DFT results

At the r²SCAN level, the Si_Cu + H_i defect complex in copper in Fm-3m (108-site supercell, 2.19 Å apart, sharing 4 host neighbours, H beside 5 Cu) shows an excess relaxation volume of the pair over the two separated defects combined of 0.5 Å^3, a largest displacement among the host lattice atoms of 0.11 Å, a partial charge on silicon from Bader analysis of 0.15 e, a shortest Si-Cu interatomic distance of 2.45 Å, an off-centre shift of silicon relative to its lattice site of 0.15 Å and a partial charge on hydrogen from Bader analysis of -0.28 e.